Simulation summary

Within r2SCAN, In₂Ga₂AlSb₅ (space group I4̄m2, No. 119) is found to have a cell length a of 4.455 Å and a cell length c of 31.64 Å. a ZrPt₅Zn₄(1 1 0) slab (space group P4/mmm, No. 123) (4.1-Å-thick slab) was studied in r2SCAN, where its mean nearest-neighbour distance equals 2.638 Å, its geometric slab thickness excluding atomic radii equals 2.595 Å and its minimum atomic pair distance r_min equals 2.598 Å. Ti₁₁Sb₅ (space group C2, No. 5) was studied in r2SCAN+SOC, where its density of states N(E) averaged over approximately EF ± 0.4 eV equals 0.945 states/eV per atom. Within PBEsol, a (100) film of MnGe₄Se₅ (approximately 9 Å thick) is found to have a cell length a of 5.516 Å, a b-axis length of 8.715 Å, a mean nearest-neighbour distance of 2.580 Å and an out-of-plane distance between the outermost atoms of 7.786 Å. Ag2CuTiS4 (space group I-42m) was studied in SG4, where its density of states N(E) averaged over approximately EF ± 0.4 eV equals 0.548 states/eV per atom. Within LDA, RuCo₂PtAl₄ (space group P4/mmm, No. 123) is found to have a density of states N(E) averaged over approximately EF ± 0.4 eV of 0.365 states/eV per atom. NaLiMgCoF₆ (space group R3, No. 146) was studied in HSE06, where its second-order elastic constant C44 equals 39.22 GPa, its maximum local spin moment equals 2.736 Bohr magnetons, its Li₂MgCoF₆–Na₂MgCoF₆ mixing energy (R3 endmembers as reference) equals 14.21 meV/atom, its Poisson's ratio νH in the Hill approximation equals 0.289, its polycrystalline P-wave velocity equals 6.080 km s⁻¹ and its polycrystalline transverse sound velocity equals 3.310 km s⁻¹. Within PET-OMAD-S (machine-learned potential), MgInBr₃ (space group Pnma, No. 62) is found to have a ΔEf of -1.26 eV atom⁻¹. InAl₃P₂Sb₂ (space group R3m, No. 160) was studied in PET-MAD-S 1.6 (machine-learned potential), where its cell volume per atom equals 26.1 Å^3/atom. Within PBEsol, InGaSb2 (space group I-42d) is found to have a modulus of rigidity (Hill average) of 25.09 GPa, an aggregate Young's modulus Y (VRH) of 63.87 GPa, a second-order elastic constant C11 of 70.32 GPa, a second-order elastic constant C12 of 35.40 GPa, a second-order elastic constant C13 of 35.40 GPa and a second-order elastic constant C33 of 68.95 GPa. Hf₂As (space group P6̄2m, No. 189) was studied in PBEsol, where its cell volume per atom equals 18.6 Å^3/atom. a ZrTiPdIn(1 1 0) slab (space group P4mm, No. 99) (12.8-Å-thick slab) was studied in PBEsol, where its density of states N(E) averaged over approximately EF ± 0.2 eV equals 0.970 states/eV per atom. A neutral P-site vacancy (VP) (site 1 of 2) in ordered GaP₀.₅As₀.₅ (space group Pmc2₁, No. 26) (32 atoms per supercell, pure elements as reference) was studied in LDA (remark: doubtful: it includes the strain energy of another functional's geometry), where its defect formation energy equals 3.22 eV. Within PBEsol, VNi₁₂Ga₃ (space group P4/mmm, No. 123) is found to have a density of states N(E) averaged over approximately EF ± 0.4 eV of 0.891 states/eV per atom, a degree of spin polarisation around EF of -12.63 %, a modulus of rigidity (Hill average) of 95.87 GPa, an aggregate Young's modulus Y (VRH) of 250.5 GPa, a second-order elastic constant C11 of 293.3 GPa and a second-order elastic constant C12 of 177.0 GPa. Within HSE06, a Cd atom occupying an Y lattice site (CdY) in YB₆ (space group Pm3̄m, No. 221) (1 of 8 replaced) is found to have an energy of substitution of 4.83 eV. A P atom occupying a Bi lattice site (P_Bi) in tetragonal scheelite BiVO₄ (space group I4₁/a, No. 88) (1 of 4 replaced) was studied in LDA, where its computed largest energy gap near the Fermi level equals 1.756 eV and its computed HOMO-LUMO gap equals 1.756 eV. Within r2SCAN, a neutral Sc-site vacancy (VSc) (site 1 of 2) in Sc₄InAlN₆ (space group P2/m, No. 10) (24-atom simulation cell) is found to have an average displacement of first-nearest-neighbor atoms away from the defect site of 0.152 Å and a maximum host-atom displacement of 0.182 Å. Within PBEsol, a neutral native Pd interstitial (Pdᵢ) in Ba₆Pt₂PdAu (space group R3, No. 146) (30 atoms per supercell, pure elements as reference) is found to have a defect formation energy of -0.51 eV. Within r2SCAN, a neutral Ca-site vacancy (VCa) in CaZnSi₂N₄ (space group I4̄, No. 82) (40 atoms per supercell, pure elements as reference) is found to have a defect formation energy of 6.60 eV. Within HSE06, an AgAlTe₂(0 1 0) slab (space group Pmn2₁, No. 31) (8.8-Å-thick slab) is found to have a mean nearest-neighbour distance of 2.605 Å, a geometric slab thickness excluding atomic radii of 6.985 Å and a minimum atomic pair distance r_min of 2.502 Å. Within HSE06, a Ga atom occupying a Si lattice site (GaSi) in LiNi₂Si (space group Fm3̄m, No. 225) (1 of 8 replaced) is found to have an energy of substitution of 0.58 eV. A neutral Hg-on-Se antisite in CdHg3SeTe3 (space group Amm2) (32-atom cell, from the pure elements) was studied in PET-OMAD-S (machine-learned potential), where its defect formation energy equals 1.58 eV. Within PBEsol, a Rb₂PdCl₃I(1 1 0) slab (space group Amm2, No. 38) (6.2-Å-thick slab) is found to have an EA of 3.83 eV. Within BEEF-vdW, a Pd₈Al₂Sb(1 0 0) slab (space group C2/m, No. 12) (13.2-Å-thick slab) is found to have a computed Eg of 0.00 eV. Within HSE06, an AcLaS₄(0 1 0) slab (space group Cm, No. 8) (7.7-Å-thick slab) is found to have an EA of 2.43 eV. A (110) film of Sc₂RuIr (ca. 9 Å thick, outermost iridium exchanged for silver) was studied in r2SCAN, where its electron work function equals 4.19 eV. In2Al2NAs3 (space group Amm2) was studied in PET-MAD-S 1.6 (machine-learned potential), where its cell volume per atom equals 21.8 Å^3/atom. A Nb atom occupying a Mg lattice site (NbMg) in MgO (with 12.5% niobium) was studied in PBEsol+DMFT, where its maximum dynamically screened moment of a d shell in the paramagnetic state equals 2.773 Bohr magnetons and its largest instantaneous d-electron local moment equals 2.898 Bohr magnetons. Within AM05, a Ba atom occupying a Cs lattice site (BaCs) in CsAuNH₃ (space group C2/c, No. 15) (1 of 8 replaced) (remark: doubtful) is found to have a cell spin magnetic moment of 0.176 Bohr magnetons and a maximum local spin moment of 0.040 Bohr magnetons. A Na atom occupying a Ca lattice site (NaCa) (9-fold site) in Ca₅Cu₂Cd (space group Fmmm, No. 69) (1 of 20 replaced) was studied in r2SCAN+SOC, where its density of states N(E) averaged over approximately EF ± 0.4 eV equals 0.635 states/eV per atom. Within r2SCAN, a Bi atom occupying a Sn lattice site (BiSn) (site 2 of 3) in La₂PdCu₃Sn₄ (space group C222, No. 21) (1 of 12 replaced) is found to have an energy of substitution of 0.37 eV. Within PBEsol, a sheet of WSSe (space group Pmma, No. 51) (1L) (remark: doubtful: it includes the strain energy of another functional's geometry) is found to have a ΔEf of -0.75 eV atom⁻¹.